{"compound": "Li4Sr4Sb3As", "space_group": "Pm", "method": "DFT-r2SCAN", "density [g/cm³]": 4.28, "formation energy ΔEcp relative to the most competing phases [meV atom⁻¹]": 12, "crystal binding energy relative to isolated atoms [eV/atom]": 3.14}
{"compound": "CaYSi2Te6", "space_group": "P21", "system": "(10-1) face", "method": "r2SCAN+rVV10", "specific surface energy [J/m²]": 0.4}
{"compound": "NaSc7Ta4WC9F6", "space_group": "P1", "method": "DFT-r2SCAN", "elongation of the Wulff shape": 1.01, "flatness of the equilibrium crystal shape": 3.95, "proportion of the equilibrium particle surface occupied by the dominant facet type [%]": 62, "average surface energy γ_avg of the Wulff particle [J/m²]": 0.70, "formation energy E_f of 5 nm NPs [eV/atom]": -1.680, "Wadell sphericity of the Wulff polyhedron": 0.64}
{"compound": "CaTa2O4", "space_group": "Pmm2", "system": "(010) face", "method": "DFT-r2SCAN", "remark": "may be polar", "specific surface energy [J/m²]": 1.9}
{"compound": "LaTa2O6", "space_group": "C2/m", "method": "DFT-r2SCAN", "density [g/cm³]": 7.74, "formation energy ΔEcp relative to the most competing phases [meV atom⁻¹]": 87, "crystal binding energy relative to isolated atoms [eV/atom]": 7.34, "total DOS at the Fermi energy [per eV per atom]": 0.06}
{"compound": "NaYTe2", "space_group": "R-3m", "system": "(10-14) face", "method": "r2SCAN+rVV10", "remark": "about 1.7 eV less on a face of like energy", "ionisation energy I at the semilocal level [eV]": 4.99, "CBM depth below vacuum (semi-local functional) [eV]": 3.51}
{"compound": "SrTh(BO3)2", "space_group": "Pmn21", "method": "HSE06, of the electrons alone, at long wavelengths", "refractive index anisotropy (Δn)": 0.119, "refraction index": 1.798}
{"compound": "InZr2CS2", "space_group": "P-3m1", "method": "DFT-r2SCAN", "formation energy per atom [eV/atom]": -1.2}
{"compound": "RbK2NaMg6Sn2O12", "space_group": "C2/m", "method": "DFT-r2SCAN", "density [g/cm³]": 4.48, "formation energy ΔEcp relative to the most competing phases [meV atom⁻¹]": 65, "crystal binding energy relative to isolated atoms [eV/atom]": 4.60}
{"compound": "LaSiAsO6", "space_group": "P312", "system": "(11-22) face", "method": "DFT-r2SCAN", "VBM depth below vacuum [eV]": 6.7}
{"compound": "Li7BiSe2", "space_group": "Ibam", "method": "DFT-r2SCAN", "magnetic moment [μB per atom]": 0.0}
{"compound": "BaWS4", "space_group": "I41/a", "method": "HSE06+D3", "calculated lowest direct bandgap [eV]": 2.30, "bandgap calculated with spin–orbit coupling (SOC) [eV]": 2.23, "density [g/cm³]": 4.59, "formation energy ΔEcp relative to the most competing phases [meV atom⁻¹]": 203}